Calculated properties

With TPSS, we obtain for the neutral Liᵢ defect in hafnium titanium oxide HfTiO₄ (P4̄2₁m) (24 atoms per supercell, pure elements as reference) (remark: doubtful: it includes the strain energy of another functional's geometry) a defect formation energy of -1.2 eV.

Measurements on BAs (cubic, F-43m) find a band gap of 2.1 eV (single crystal, (110) face, approximate, interior of cleaved surface, p-type, possible tip-induced band bending, scanning tunnelling spectroscopy). Calculations on c-BAs(110) surface (10.1 Å thick layer) with PBE0@PBE yield a theoretical Eg of 1.8 eV.

With WC, we obtain for Pb₃Se₂Te(010) surface (C2/m) (20.2 Å thick layer) (remark: doubtful: it includes the strain energy of another functional's geometry) a surface energy per unit area of 0.4 J m-2.

With optB88-vdW, we obtain for the neutral Se_S defect in W₂SSe₃ (P1̄) (24 atoms per supercell, pure elements as reference) (remark: doubtful: it includes the strain energy of another functional's geometry) a defect formation energy of 0.8 eV.